[r2SCAN ΔSCF on r2SCAN+rVV10 geometries] adsorbate-free Co(0001), surface Co atom (bonded to 9 Co, and to Cl and Hf of the adsorbate; 0.1 Å above the adsorbate-free surface's top heavy atom; one of 2 alike) beside intact adsorbed HfCp2Cl2, surface coverage 1.19 nm⁻² (remark: its lab check passed, but had no case like this; its calibration, in a metal, may not carry over; about the mean of a spin-split line): Co 2p3/2 core-level binding energy relative to EF (calibrated against one experimental peak) = 778.29 eV